Simulation summary

DD-PBE0 on HSE06 geometries predicts that the tantalum–scandium complex (Ta_Hf–Sc_Hf) in o-HfO₂ (Pca2₁) (charge -1, spin 1/2, about C1 symmetry, nucleus: Sc with 7 O at 2.12 to 2.34 Å, part of the defect, 3.67 Å from the atom with the most spin) (remark: the electron may be partly the host's own) has a net spin on the atom (in its Voronoi cell) of 0.001 electrons.

DD-PBE0 on HSE06 geometries predicts that the carbon–scandium complex (Cᵢ–Sc_Si) in 4H-SiC (4H polytype, charge -2, spin 1/2, on the quasi-cubic site of Si, about Cs symmetry, nucleus: Si with 4 C at 1.73 to 1.88 Å, 1.73 Å from the atom with the most spin, mean of 2 alike) has a net spin on the atom (in its Voronoi cell) of 0.025 electrons.